Task: estimate the DFT (PBEsol) result for In2Ga3AlP6 (space group Cm) (+3% uniaxial strain along [010], other dimensions held).
Answer: average nearest-neighbour interatomic distance 2.404 Å, minimum first-shell coordination distance d_min of In 2.533 Å and maximum first-shell In–neighbour separation r_max 2.561 Å

Q: What does PBE+D3(BJ) give for monoclinic ordered Al2Se1.5Te1.5 (space group P2/m) (+1% biaxial strain in the (001) plane, other dimensions held)?
A: The average nearest-neighbour interatomic distance is 2.584 Å, the minimum first-shell coordination distance d_min of Se is 2.457 Å and the maximum first-shell Se–neighbour separation r_max is 2.853 Å.

Q: What does DFT (PBE) give for tetragonal ordered Ge0.75Sn0.25S2 (space group P-4m2) (on the lattice of Hf3SnS8)?
A: The average nearest-neighbour interatomic distance is 2.464 Å and the average of the 4 shortest interatomic distances from the Ge site is 2.446 Å.

Q: What does DFT (PBE) give for a sheet of ScCl3?
A: The average nearest-neighbour interatomic distance is 2.503 Å, the distance between the outermost atomic planes is 2.859 Å, the lattice parameter along the a axis is 6.466 Å and the average of the 6 shortest interatomic distances from the Sc site is 2.503 Å.

Q: What does PBE+D3(BJ) give for tetragonal HgBrI (space group P-4m2) (on the lattice of HgClI)?
A: The average nearest-neighbour interatomic distance is 2.727 Å and the average of the 2 shortest interatomic distances from the Br site is 2.652 Å.

Task: estimate the DFT (PBE) result for Hf4Zr3Mn (space group Pmm2) (+2.25% shear strain between [001] and [010]).
Answer: average nearest-neighbour interatomic distance 3.007 Å, minimum first-shell coordination distance d_min of Hf 2.920 Å and maximum first-shell Hf–neighbour separation r_max 3.246 Å

Task: estimate the r2SCAN meta-GGA result for a sheet of Sn2SbPCl2.
Answer: average nearest-neighbour interatomic distance 2.437 Å, distance between the outermost atomic planes 3.711 Å, lattice parameter along the a axis 4.156 Å, cell parameter along the b axis 7.186 Å and average of the 3 shortest interatomic distances from the Sb site 2.807 Å

Task: estimate the DFT (PBE) result for Hg2SSe (space group P-4m2) (on the lattice of Cd2SSe).
Answer: average nearest-neighbour interatomic distance 2.606 Å and average of the 4 shortest interatomic distances from the Hg site 2.627 Å